DFT results

Within DFT-r2SCAN, pyrochlore Y2Hf2O7 is found to have a formation enthalpy of -3.8 eV/atom.

Ba2 Na1 O6 V1 (space group #140) was studied in G0W0 from HSE06, where its min. E_g^dir (G0W0, HSE06 start) equals 4.92 eV and its G0W0 offset of the lowest direct gap above the band gap (HSE06 starting point) equals 0.00 eV.

Within r²SCAN+U, Fe1 O6 Ta2 (space group #136) is found to have a crystal density of 8.15 g/cm³ and a decomposition energy ΔE_d (compound minus competing phases) of -59 meV atom⁻¹. Experimentally, it has a density of 8.17 g/cm³ (tapiolite (trirutile), calculated from X-ray cell).

Within r²SCANh, Cl3 K1 Ni1 (space group #74) is found to have a magnetic moment per atom of 0.0 Bohr magnetons per atom.